compound & symmetry & theory & result & experiment \\
\hline
LiNi3Ga4 & R-3m & r2SCAN meta-GGA & ρ_calc 7.87 g cm⁻³; E_hull (compound itself excluded from the hull) 58 meV/atom; cohesive energy 3.71 eV per atom; total DOS at the Fermi energy 0.35 per eV per atom & - \\
fergusonite lanthanum niobate & - & r2SCAN meta-GGA & ρ_calc 5.86 g cm⁻³; E_hull (compound itself excluded from the hull) -83 meV/atom; cohesive energy 7.03 eV per atom & density = 5.906 g/cm³ (monoclinic, powder, X-ray density, XRD unit cell) \\
Ra3Ga5 & P6_3/mmc & r2SCAN meta-GGA & ρ_calc 7.14 g cm⁻³; E_hull (compound itself excluded from the hull) 43 meV/atom; cohesive energy 2.72 eV per atom; total DOS at the Fermi energy 0.36 per eV per atom & - \\
potassium triselenide & Cmc2_1 & r2SCAN+rVV10 & ρ_calc 3.51 g cm⁻³; E_hull (compound itself excluded from the hull) -40 meV/atom; cohesive energy 2.94 eV per atom & density = 3.31 g/cm³ (directly measured, not X-ray density) \\
MgMnN2 & R-3m & r2SCAN+rVV10 & ρ_calc 4.96 g cm⁻³; E_hull (compound itself excluded from the hull) -190 meV/atom; cohesive energy 4.65 eV per atom & - \\
Bi4As2S3 & R-3m & r2SCAN+rVV10 & ρ_calc 7.13 g cm⁻³; E_hull (compound itself excluded from the hull) 57 meV/atom; cohesive energy 3.05 eV per atom; total DOS at the Fermi energy 0.08 per eV per atom & - \\
Bi8CdGe7Se20 & P3m1 & r2SCAN+rVV10 & ρ_calc 6.89 g cm⁻³; E_hull (compound itself excluded from the hull) 40 meV/atom; cohesive energy 3.23 eV per atom & - \\
Y2GaSi & P2_1/m & r2SCAN+rVV10 & ρ_calc 5.06 g cm⁻³; E_hull (compound itself excluded from the hull) -16 meV/atom; cohesive energy 5.01 eV per atom; total DOS at the Fermi energy 0.36 per eV per atom & - \\
bismuth scandate & R3c & r2SCAN+rVV10 & ρ_calc 7.41 g cm⁻³; E_hull (compound itself excluded from the hull) 20 meV/atom; cohesive energy 5.65 eV per atom & - \\
La2FeGaO6 & P2_1/c & r2SCAN meta-GGA & ρ_calc 6.91 g cm⁻³; E_hull (compound itself excluded from the hull) 5 meV/atom; cohesive energy 6.11 eV per atom & - \\
Ti6ON2 & Pnnm & r2SCAN+rVV10 & ρ_calc 5.03 g cm⁻³; E_hull (compound itself excluded from the hull) 9 meV/atom; cohesive energy 6.33 eV per atom; total DOS at the Fermi energy 0.35 per eV per atom & - \\
BaPd2In & Pmmn & r2SCAN meta-GGA & ρ_calc 7.45 g cm⁻³; E_hull (compound itself excluded from the hull) -15 meV/atom; cohesive energy 3.86 eV per atom; total DOS at the Fermi energy 0.34 per eV per atom & - \\
ScPd2Ga & Fm-3m & r2SCAN meta-GGA & ρ_calc 8.55 g cm⁻³; E_hull (compound itself excluded from the hull) -12 meV/atom; cohesive energy 4.65 eV per atom; total DOS at the Fermi energy 0.47 per eV per atom & - \\
MgTiNi2Sb2 & I-42d & r2SCAN+rVV10 & ρ_calc 6.87 g cm⁻³; E_hull (compound itself excluded from the hull) -72 meV/atom; cohesive energy 4.31 eV per atom & - \\
Li2TmPd2 & I4/mmm & r2SCAN meta-GGA & ρ_calc 7.72 g cm⁻³; E_hull (compound itself excluded from the hull) 0 meV/atom; total DOS at the Fermi energy 0.37 per eV per atom & - \\
Li4Sc2O5 & R3m & r2SCAN meta-GGA & ρ_calc 2.98 g cm⁻³; E_hull (compound itself excluded from the hull) 83 meV/atom; cohesive energy 5.42 eV per atom & - \\